Simulation summary

Cu2InAlSe2S2 [C2] by r²SCAN (remark: signs depend on the cell's orientation) -> piezoelectric stress coefficient (e34) 0.15 C/m², piezoelectric stress coefficient (e36) -0.03 C/m²
RbLiMoO4 [Cc] by r²SCAN (remark: signs depend on the cell's orientation) -> piezoelectric stress coefficient (e31) -0.13 C/m², piezoelectric stress coefficient (e32) -0.11 C/m², piezoelectric stress coefficient (e33) 0.24 C/m², piezoelectric stress coefficient (e35) 0.12 C/m²